ZrRhAu2 (P4/nmm) by r²SCAN → wavelength (dip in reflectance) 650 nm, reflectance (dip in reflectance) 47 %
LiSnF3 (R3m) by r²SCAN → electrons per atom (filled shells, Sn 5s) 1.7, band centre from the valence band top (filled shells, Sn 5s) -2.96 eV, electrons per atom (filled shells, Sn 5p) 0.9, band centre from the valence band top (filled shells, Sn 5p) -3.15 eV, electrons per atom (filled shells, F 2p) 5.7, band centre from the valence band top (filled shells, F 2p) -3.60 eV
Co2Ni8Zn (C2/m) by r²SCAN → nearest neighbours (Ni–Ni) 2.43 Å, nearest neighbours (Co–Ni) 2.44 Å, nearest neighbours (Ni–Zn) 2.49 Å
Ca3Cu2Zn9 (Immm) by r²SCAN → states at the Fermi level 0.37 per eV per atom
Ca4In3Al (P4/mmm) by r²SCAN → elastic constant (C11) 49.9 GPa, elastic constant (C12) 32.4 GPa, elastic constant (C13) 32.2 GPa, elastic constant (C33) 50.3 GPa, elastic constant (C44) 42.5 GPa, elastic constant (C66) 42.7 GPa
Hf2Ru3Ga (P4/mmm) by r²SCAN → nearest neighbours (Ru–Ga) 2.67 Å, nearest neighbours (Hf–Ru) 2.75 Å
PtRhO4 (P2/m) by HSE06 → calculated band gap 0.0 eV
VMnCoRu (F-43m) by r²SCAN → interband ε2 (0.5 eV) 66, interband ε2 (0.75 eV) 49, interband ε2 (1 eV) 44, interband ε2 (1.25 eV) 34, interband ε2 (1.5 eV) 38, interband ε2 (2 eV) 45
KScGeBr6 (P-31c) by r²SCAN + spin-orbit coupling → r2SCAN gap with the coupling 2.95 eV
Sr2Pd3InSb4 (P-4m2) by r²SCAN+rVV10 → nearest neighbours (Pd–Sb) 2.63 Å, nearest neighbours (In–Sb) 2.86 Å, nearest neighbours (Sr–Sb) 3.48 Å
YGaO3 (C2/c) by r²SCAN → shear modulus 48.5 GPa, Young's modulus 129 GPa, Poisson ratio 0.33, density 5.15 g/cm³, hydrostatic bulk modulus 116 GPa, universal anisotropy index 1.3
BaTi5O11 (P21/c) by r²SCAN → elastic constant (C46) -6.4 GPa